Mg2SnGeO6 (space group R3), sheared by +0.75% between the [0001] and [11-20] axes by HSE06@PBE -> calculated E_g (direct) 4.723 eV
titanium hafnium oxide (TiHf2O6) (space group C222), sheared by +3.6% between the [100] and [010] axes by rev-vdW-DF2+U -> calculated energy band gap 4.4 eV
SnGe2N4 (space group Imma), biaxially strained by -2% in the (001) plane by DFT (LDA) -> calculated E_g (direct) 1.201 eV
InB2PAs2 (space group P3m1) by hybrid DFT (HSE06) -> calculated E_g (direct) 0.964 eV